DFT results

## Cs2LiIrC6N6 (space group Fm-3m), biaxially strained by +1.2% in the (001) plane
LDA results
strain energy Es: 1.479 meV per atom
mean biaxial stress (tension positive): 1.050 GPa

## In5GaNAs5 (space group Cm), -0.75% [001] uniaxial strain
PET-OMat-S (machine-learned potential) results
strain energy Es: 0.252 meV per atom
uniaxial stress (tension positive): -0.417 GPa

## TaNbP2 (space group Imm2), uniaxial ε_[010] = +1%, ε⊥ = 0
PBEsol results
strain energy Es: 1.640 meV per atom
uniaxial stress (tension positive): 3.643 GPa

## CoAg3 (space group P-6m2), +1% biaxial strain in the (0001) plane
PBE results
remark: doubtful
strain energy Es: 1.807 meV per atom